Within r2SCAN, the (11-21) surface plane of BaAu5 (P6/mmm, hexagonal) (top layer BaAu4, then Au and, on the other side, top layer Au, then BaAu4) is found to have a surface energy γ̄ (mean of top and bottom surfaces) of 0.71 J m⁻² and an average isotropic surface stress (positive = tensile) of 1.6 N/m.
Within r2SCAN, the (10-11) surface plane of Sc3IrGa5 (P-62m, hexagonal) (top layer Ga, then Sc and, on the other side, top layer Sc, then Ga) is found to have a surface energy γ̄ (mean of top and bottom surfaces) of 1.69 J m⁻² and an average isotropic surface stress (positive = tensile) of 0.6 N/m.
The (110) surface plane of ZnCr2Te4 (Fd-3m, cubic) (top layer a half layer of Te, then Cr and, on the other side, top layer a half layer of Te, then ZnCrTe2) was studied in r2SCAN+rVV10, where its surface energy γ̄ (mean of top and bottom surfaces) equals 0.80 J m⁻² and its average isotropic surface stress (positive = tensile) equals -0.2 N/m.
Within r2SCAN+rVV10, the (021) surface of Ba2BiInS5 (Cmc21) (ending in half a plane of S over S) is found to have a surface energy γ̄ (mean of top and bottom surfaces) of 0.68 J m⁻² and an average isotropic surface stress (positive = tensile) of 0.5 N/m.
The (011) surface plane of MoRu6Al5 (Immm, orthorhombic) (top layer Al, then Ru, Al, Ru, Al, Ru and Mo and, on the other side, top layer Ru, then Al, Ru, Al, Ru and Mo) was studied in r2SCAN, where its surface energy γ̄ (mean of top and bottom surfaces) equals 2.84 J m⁻² and its average isotropic surface stress (positive = tensile) equals 1.8 N/m.
The (21-31) surface plane of Sc7BCl12 (R3, rhombohedral) (top layer Cl, then Cl and Cl and, on the other side, top layer Cl, then ScCl) was studied in r2SCAN, where its surface energy γ̄ (mean of top and bottom surfaces) equals 0.43 J m⁻² and its average isotropic surface stress (positive = tensile) equals 0.4 N/m.
The (101) surface of FePt4 (I4/m) (ending in Fe over Pt and, on the other side, ending in Pt over Pt and Pt) was studied in r2SCAN, where its surface energy γ̄ (mean of top and bottom surfaces) equals 1.97 J m⁻² and its average isotropic surface stress (positive = tensile) equals 1.9 N/m.
The (100) surface plane of Sc2PtCuGa4 (Amm2, orthorhombic) (top layer Ga, then ScCu and, on the other side, top layer Ga, then ScPt) was studied in r2SCAN, where its surface energy γ̄ (mean of top and bottom surfaces) equals 1.68 J m⁻² and its average isotropic surface stress (positive = tensile) equals 1.8 N/m.
The (001) surface plane of TiW (Amm2, orthorhombic) (top layer Ti, then 3 W and, on the other side, top layer Ti3W, then 3 W) was studied in r2SCAN, where its surface energy γ̄ (mean of top and bottom surfaces) equals 2.62 J m⁻² and its average isotropic surface stress (positive = tensile) equals 2.8 N/m.
Within r2SCAN+U, the (001) surface of Fe3O2(BO3) (P2/m) (ending in O over 2 Fe and, on the other side, ending in 2 O over Fe) is found to have a surface energy γ̄ (mean of top and bottom surfaces) of 1.04 J m⁻² and an average isotropic surface stress (positive = tensile) of 4.5 N/m.
The (10-11) surface of Sc9Al3N2 (P-3m1) (ending in Sc3Al3 over Sc6N2 and, on the other side, ending in Sc6N2 over Sc3Al3) was studied in r2SCAN, where its surface energy γ̄ (mean of top and bottom surfaces) equals 1.40 J m⁻² and its average isotropic surface stress (positive = tensile) equals 1.6 N/m.
Within r2SCAN, the (0001) surface of LaMoN3 (R3c) (ending in half a plane of N over Mo and, on the other side, ending in half a plane of N over La) is found to have a surface energy γ̄ (mean of top and bottom surfaces) of 1.67 J m⁻² and an average isotropic surface stress (positive = tensile) of -0.9 N/m.
Within r2SCAN, the (10-11) surface plane of ζ-Cu10Sn3 (P6_3/m, hexagonal) (top layer a half layer of Cu, then Sn and, on the other side, top layer a half layer of Cu, then Cu) is found to have a surface energy γ̄ (mean of top and bottom surfaces) of 1.21 J m⁻² and an average isotropic surface stress (positive = tensile) of 1.7 N/m.
The (001) surface plane of ordered TiGe0.25Si0.75 (P2_1/m, monoclinic) (top layer Ti, then Si and, on the other side, top layer Ti, then Ge) was studied in r2SCAN, where its surface energy γ̄ (mean of top and bottom surfaces) equals 2.28 J m⁻² and its average isotropic surface stress (positive = tensile) equals -1.3 N/m.
Within r2SCAN, the (0001) surface plane of Sc8Se (P-62m, hexagonal) (top layer 5 Sc, then Sc3Se and, on the other side, top layer Sc3Se, then 5 Sc) is found to have a surface energy γ̄ (mean of top and bottom surfaces) of 1.47 J m⁻² and an average isotropic surface stress (positive = tensile) of 1.4 N/m.
The (131) surface plane of CaPdPt2O6 (Cmmm, orthorhombic) (top layer O, then CaPtO2 and, on the other side, top layer O, then PdPt) was studied in r2SCAN, where its surface energy γ̄ (mean of top and bottom surfaces) equals 1.67 J m⁻² and its average isotropic surface stress (positive = tensile) equals 0.4 N/m.